{"compound": "Si2H6 on acac-precovered Ru(0001) (1.9 acac/nm²)", "system": "1.59 nm² cell, acac: acetylacetonate", "method": "rev-vdW-DF2", "remark": "an adsorbate has partly split; it may split as it lands", "shortest bond from adsorbate Si to surface Ru [Å]": 2.34, "shortest bond from adsorbate H to surface Ru [Å]": 1.68, "longest Si-H bond length within the adsorbate [Å]": 1.86, "Si-Si bond length within the adsorbate [Å]": 2.89}